First-principles data

According to r2SCAN, In<sub>2</sub>SeS in R-3m has a width of the transparency window above the lowest plasmon of 0.47 eV, a width of the hyperbolic energy window of 0.00 eV, a CIE 1976 a,b chroma of 32, a CIELAB L* of 44, a red–green coordinate a* of 5 and a b* (yellowness/blueness) of -32.
According to r2SCAN, SrCd in Pm-3m has a width of the transparency window above the lowest plasmon of 1.44 eV, a width of the hyperbolic energy window of 0.00 eV, a CIE 1976 a,b chroma of 3, a CIELAB L* of 82, a red–green coordinate a* of -2 and a b* (yellowness/blueness) of 2.
At the r2SCAN level, AgBr<sub>4</sub> in R-3m shows a width of the transparency window above the lowest plasmon of 0.62 eV, a width of the hyperbolic energy window of 0.77 eV, a CIE 1976 a,b chroma of 8, a CIELAB L* of 53, a red–green coordinate a* of -7 and a b* (yellowness/blueness) of -4.
According to r2SCAN+rVV10, LiLuI<sub>3</sub> in P6<sub>3</sub>22 has a width of the transparency window above the lowest plasmon of 2.95 eV, a width of the hyperbolic energy window of 1.00 eV, a CIE 1976 a,b chroma of 4, a CIELAB L* of 40, a red–green coordinate a* of -3 and a b* (yellowness/blueness) of -3.
According to r2SCAN, BaHf2S4 in P2/m has a width of the transparency window above the lowest plasmon of 0.00 eV, a width of the hyperbolic energy window of 0.56 eV, a CIE 1976 a,b chroma of 15, a CIELAB L* of 43, a red–green coordinate a* of 12 and a b* (yellowness/blueness) of -9.
According to r2SCAN, BiTi<sub>2</sub>NCl<sub>2</sub> in P-3m1 has a width of the transparency window above the lowest plasmon of 0.00 eV, a width of the hyperbolic energy window of 1.88 eV, a CIE 1976 a,b chroma of 21, a CIELAB L* of 82, a red–green coordinate a* of -5 and a b* (yellowness/blueness) of 21.
According to r2SCAN, LuSe<sub>2</sub>S in Cmcm has a width of the transparency window above the lowest plasmon of 0.00 eV, a width of the hyperbolic energy window of 2.71 eV, a CIE 1976 a,b chroma of 14, a CIELAB L* of 86, a red–green coordinate a* of -5 and a b* (yellowness/blueness) of 13.
At the r2SCAN level, CaTaN2 in Fd-3m shows a width of the transparency window above the lowest plasmon of 0.00 eV, a width of the hyperbolic energy window of 0.00 eV, a CIE 1976 a,b chroma of 39, a CIELAB L* of 54, a red–green coordinate a* of 37 and a b* (yellowness/blueness) of 11.
According to r2SCAN+rVV10, NaLiSbBr<sub>4</sub> in I-4m2 has a width of the transparency window above the lowest plasmon of 1.08 eV, a width of the hyperbolic energy window of 2.23 eV, a CIE 1976 a,b chroma of 65, a CIELAB L* of 82, a red–green coordinate a* of -16 and a b* (yellowness/blueness) of 63.
According to r2SCAN, NaCu<sub>2</sub>S<sub>2</sub> in R-3m has a width of the transparency window above the lowest plasmon of 0.95 eV, a width of the hyperbolic energy window of 1.59 eV, a CIE 1976 a,b chroma of 44, a CIELAB L* of 47, a red–green coordinate a* of 44 and a b* (yellowness/blueness) of 8.
At the r2SCAN level, K2Au in Fm-3m shows a width of the transparency window above the lowest plasmon of 0.69 eV, a width of the hyperbolic energy window of 0.00 eV, a CIE 1976 a,b chroma of 62, a CIELAB L* of 75, a red–green coordinate a* of -18 and a b* (yellowness/blueness) of 60.
According to r2SCAN, NbC in P6<sub>3</sub>/mmc has a width of the transparency window above the lowest plasmon of 0.00 eV, a width of the hyperbolic energy window of 0.00 eV, a CIE 1976 a,b chroma of 15, a CIELAB L* of 71, a red–green coordinate a* of 14 and a b* (yellowness/blueness) of -3.
At the r2SCAN level, SrHf<sub>2</sub>S<sub>4</sub> in P2/m shows a width of the transparency window above the lowest plasmon of 0.00 eV, a width of the hyperbolic energy window of 1.11 eV, a CIE 1976 a,b chroma of 18, a CIELAB L* of 44, a red–green coordinate a* of 9 and a b* (yellowness/blueness) of -15.
According to r2SCAN, YZrN2 in R-3m has a width of the transparency window above the lowest plasmon of 0.46 eV, a width of the hyperbolic energy window of 0.00 eV, a CIE 1976 a,b chroma of 76, a CIELAB L* of 77, a red–green coordinate a* of 21 and a b* (yellowness/blueness) of 73.
According to r2SCAN+rVV10, TaNbN<sub>2</sub>Br<sub>2</sub> in Pmm2 has a width of the transparency window above the lowest plasmon of 0.48 eV, a width of the hyperbolic energy window of 2.24 eV, a CIE 1976 a,b chroma of 31, a CIELAB L* of 71, a red–green coordinate a* of -8 and a b* (yellowness/blueness) of 30.
At the r2SCAN level, Na4Bi2Te in I4/mmm shows a width of the transparency window above the lowest plasmon of 0.12 eV, a width of the hyperbolic energy window of 2.40 eV, a CIE 1976 a,b chroma of 30, a CIELAB L* of 84, a red–green coordinate a* of -9 and a b* (yellowness/blueness) of 29.
According to r2SCAN+rVV10, SrSbI in P4/nmm has a width of the transparency window above the lowest plasmon of 0.21 eV, a width of the hyperbolic energy window of 2.03 eV, a CIE 1976 a,b chroma of 51, a CIELAB L* of 73, a red–green coordinate a* of 8 and a b* (yellowness/blueness) of 50.
At the r2SCAN+rVV10 level, Tl<sub>2</sub>Nb<sub>3</sub>S<sub>6</sub> in R32 shows a width of the transparency window above the lowest plasmon of 0.48 eV, a width of the hyperbolic energy window of 0.30 eV, a CIE 1976 a,b chroma of 7, a CIELAB L* of 63, a red–green coordinate a* of -3 and a b* (yellowness/blueness) of -7.
According to r2SCAN, Li<sub>2</sub>RhSb in F-43m has a width of the transparency window above the lowest plasmon of 0.00 eV, a width of the hyperbolic energy window of 0.00 eV, a CIE 1976 a,b chroma of 5, a CIELAB L* of 77, a red–green coordinate a* of -5 and a b* (yellowness/blueness) of 1.
At the r2SCAN level, ScTiN<sub>2</sub> in P4/nmm shows a width of the transparency window above the lowest plasmon of 0.00 eV, a width of the hyperbolic energy window of 0.40 eV, a CIE 1976 a,b chroma of 5, a CIELAB L* of 52, a red–green coordinate a* of 3 and a b* (yellowness/blueness) of -4.
At the r2SCAN+rVV10 level, BaMg<sub>2</sub>CoH<sub>8</sub> in P-3m1 shows a width of the transparency window above the lowest plasmon of 0.00 eV, a width of the hyperbolic energy window of 0.06 eV, a CIE 1976 a,b chroma of 17, a CIELAB L* of 30, a red–green coordinate a* of 17 and a b* (yellowness/blueness) of -4.
According to r2SCAN+rVV10, CsCu<sub>2</sub>S<sub>2</sub> in I4/mmm has a width of the transparency window above the lowest plasmon of 0.61 eV, a width of the hyperbolic energy window of 0.41 eV, a CIE 1976 a,b chroma of 34, a CIELAB L* of 57, a red–green coordinate a* of -19 and a b* (yellowness/blueness) of 29.
According to r2SCAN, RbSe in P6<sub>3</sub>/m has a width of the transparency window above the lowest plasmon of 1.62 eV, a width of the hyperbolic energy window of 1.51 eV, a CIE 1976 a,b chroma of 9, a CIELAB L* of 33, a red–green coordinate a* of 3 and a b* (yellowness/blueness) of -8.
According to r2SCAN+rVV10, NaYI₃ in P6̄c2 has a width of the transparency window above the lowest plasmon of 3.00 eV, a width of the hyperbolic energy window of 1.09 eV, a CIE 1976 a,b chroma of 4, a CIELAB L* of 37, a red–green coordinate a* of 1 and a b* (yellowness/blueness) of -4.
At the r2SCAN level, BaCuSi in P6<sub>3</sub>/mmc shows a width of the transparency window above the lowest plasmon of 0.00 eV, a width of the hyperbolic energy window of 0.10 eV, a CIE 1976 a,b chroma of 36, a CIELAB L* of 81, a red–green coordinate a* of -9 and a b* (yellowness/blueness) of 35.
At the r2SCAN+rVV10 level, Sr<sub>2</sub>NbO<sub>4</sub> in I4/mmm shows a width of the transparency window above the lowest plasmon of 2.60 eV, a width of the hyperbolic energy window of 0.55 eV, a CIE 1976 a,b chroma of 5, a CIELAB L* of 31, a red–green coordinate a* of -3 and a b* (yellowness/blueness) of -4.
According to r2SCAN, half-Heusler MgPdSb in F-43m has a width of the transparency window above the lowest plasmon of 0.30 eV, a width of the hyperbolic energy window of 0.00 eV, a CIE 1976 a,b chroma of 57, a CIELAB L* of 50, a red–green coordinate a* of 56 and a b* (yellowness/blueness) of -14.
According to r2SCAN, 1H-CaAlSi in P-6m2 has a width of the transparency window above the lowest plasmon of 0.00 eV, a width of the hyperbolic energy window of 0.14 eV, a CIE 1976 a,b chroma of 9, a CIELAB L* of 70, a red–green coordinate a* of -9 and a b* (yellowness/blueness) of -1.
According to r2SCAN, Hg<sub>2</sub>AuNbF<sub>6</sub> in P312 has a width of the transparency window above the lowest plasmon of 0.00 eV, a width of the hyperbolic energy window of 2.54 eV, a CIE 1976 a,b chroma of 19, a CIELAB L* of 82, a red–green coordinate a* of -1 and a b* (yellowness/blueness) of 19.
According to r2SCAN+rVV10, HgO in I4/mmm has a width of the transparency window above the lowest plasmon of 0.49 eV, a width of the hyperbolic energy window of 0.11 eV, a CIE 1976 a,b chroma of 4, a CIELAB L* of 61, a red–green coordinate a* of 0.00 and a b* (yellowness/blueness) of 4.
According to r2SCAN, Y<sub>3</sub>AsS<sub>2</sub> in Immm has a width of the transparency window above the lowest plasmon of 0.11 eV, a width of the hyperbolic energy window of 0.00 eV, a CIE 1976 a,b chroma of 48, a CIELAB L* of 45, a red–green coordinate a* of 48 and a b* (yellowness/blueness) of -1.
At the r2SCAN level, CuSeS in P2<sub>1</sub>3 shows a width of the transparency window above the lowest plasmon of 0.00 eV, a width of the hyperbolic energy window of 0.00 eV, a CIE 1976 a,b chroma of 21, a CIELAB L* of 55, a b* (yellowness/blueness) of -19 and a minimum plasma energy over polarizations of 3.96 eV.